Computed values

Task: estimate the RPBE//rev-vdW-DF2 result for the reaction Ru(C2H5)* + O* → Ru(CH3CH)* + OH* on Ru(10-11) (remark: the barrier may be too low, as DFT didn't follow the whole path).
Answer: transition-state energy relative to the separately adsorbed reactants 1.68 eV

Task: estimate the r²SCAN+rVV10//rev-vdW-DF2 result for the elementary step C2H5* + O* → CH3CH* + OH* on Mo(111) (remark: the same calculation in rev-vdW-DF2 missed its lab check).
Answer: transition-state energy relative to the separately adsorbed reactants 1.25 eV

Task: estimate the RPBE//rev-vdW-DF2 result for the surface reaction C5H5* + O* → cyclo[CCHCHCHCH]* + OH* over Ir(211).
Answer: transition-state energy relative to the separately adsorbed reactants 2.19 eV

Q: What does optB88-vdW//rev-vdW-DF2 give for the reaction of adsorbed cyclo[C(CHCH)CHCHCHCH] with adsorbed O to adsorbed cyclo[C(CHC)CHCHCHCH] and OH on Rh(111) (remark: the same calculation in rev-vdW-DF2 missed its lab check)?
A: The transition-state energy relative to the separately adsorbed reactants is 1.37 eV.

Q: What does rev-vdW-DF2 give for Ti(CH3)2(ad) + H(ad) → Ti(CH3)(ad) + CH4(ad) on TiSi2(021) (C49 phase, Si termination, a < c < b) (remark: this method missed its lab check; a bond is so stretched that an adsorbate may be little more than its pieces; the barrier may be far too high, as the path may not begin at the reactant's lowest pose; the path may not begin at the reactant's pose)?
A: The transition-state energy relative to the separately adsorbed reactants is 1.11 eV.

Task: estimate the optB88-vdW//rev-vdW-DF2 result for the elementary step CH3C(CH2)NC(CH3)NC(CH2)CH2* + O* → CH3C(CH)NC(CH3)NC(CH2)CH2* + OH* on Cu(111) (remark: the same calculation in rev-vdW-DF2 missed its lab check).
Answer: transition-state energy relative to the separately adsorbed reactants 0.81 eV